Formula	Case	Functional	Remark	Zn 2p3/2 core-level shift with respect to the substrate line [eV]
hydroxylated wurtzite ZnO(0001), with 5.6 bridging OH per nm²	surface Zn atom (bonded to 4 O; 1.3 Å below the adsorbate-free surface's top heavy atom; one of 3 alike) beside intact adsorbed SiH2I2, coverage 0.92 per nm²	HSE06 ΔSCF on r²SCAN+rVV10 geometries	its lab check passed, but had no case like this; the slab has an unscreened polarization field; the slab's own field lowers the top's lines by roughly 0.2 eV against the substrate's; at best metastable, as a reacted form is lower; a bond of the surface opens	0.65